With DFT-PBEsol, we obtain for GaZr4SiC2 (P-6m2) ((10-10) in-plane biaxial strain of +2.4%) a volume of 16.8 Å³ per atom. With CHGNet 0.3.0 (machine-learned potential), we obtain for AuPtCa2 (Amm2) (uniaxial ε_[100] = +2.4%, ε⊥ = 0) a lowest optical phonon at the zone centre (negative if imaginary) of 42.89 cm⁻¹. With r2SCAN+rVV10, we obtain for ReMoNb2Se8 (P3m1) ((0001) in-plane biaxial strain of -3%) a lattice constant a of 3.306 Å, a lattice constant c of 25.85 Å, a density of 7.465 g/cm³, a mean distance to the nearest neighbour of 2.540 Å, a shortest distance from Mo to its first shell of neighbours of 2.526 Å and a longest distance from Mo to its first shell of neighbours of 2.530 Å. Calculations on Cu2AgCl4 (P-42m) with GFN1-xTB (tight binding) (remark: doubtful: the average over energy may be far from the value at the Fermi level itself, and can even change the other way) yield a density of states within about 0.2 eV of the Fermi level of 2.558 states/eV per atom. With PET-OMat-S (machine-learned potential), we obtain for MgLi2SiTe4 (I-4) an elastic constant C44 of 16.44 GPa, a Poisson's ratio (Hill average) of 0.304, a longitudinal speed of sound in a polycrystal of 3.270 km/s, a transverse speed of sound in a polycrystal of 1.734 km/s and an elastic Debye temperature of 183.1 K. Calculations on Cu6AgGe (P-6m2) with SevenNet-l3i5 (machine-learned potential) yield a formation energy of 0.05 eV per atom. Calculations on PtTbAs (F-43m) with PET-OMat-S (machine-learned potential) yield a lowest optical phonon at the zone centre (negative if imaginary) of 113.9 cm⁻¹. Calculations on InSeI (P3m1) (same cell size and shape as InSeBr) with HSEsol yield a calculated smallest direct gap of 2.490 eV and a hole mass (harmonic mean over directions) of 0.620 m_e.